Computed values

Ni2Ga2Sn in P-3m1 was studied in PBEsol (remark: without LO-TO splitting), where its top zone-centre optical mode equals 261 cm-1.

Al3As2CuSe2 in #115 was studied in PBEsol (remark: without LO-TO splitting), where its top zone-centre optical mode equals 393 cm-1.

CoPt4Ni in P4/mmm (+0.75% uniaxial strain along [100]) was studied in EAM (force field) (remark: without LO-TO splitting), where its top zone-centre optical mode equals 237 cm-1.

Se3Ti2 in #167 was studied in r2SCAN (remark: without LO-TO splitting), where its top zone-centre optical mode equals 315 cm-1.

Within PBEsol, CdClIO2PbSr in #8 (constrained to the CaPbCdO2ICl lattice) (remark: without LO-TO splitting) is found to have a top zone-centre optical mode of 489 cm-1.

Within HSE06+D3, Cl2H5N in #44 (at p = 4 GPa) (remark: without LO-TO splitting) is found to have a top zone-centre optical mode of 3312 cm-1.

Within r2SCAN, LaNiAl4Ge2 in R-3m (-2% biaxial strain in the (0001) plane) (remark: without LO-TO splitting) is found to have a top zone-centre optical mode of 335 cm-1.

Within PBEsol, CdInPTe in R3m (remark: without LO-TO splitting) is found to have a top zone-centre optical mode of 288 cm-1.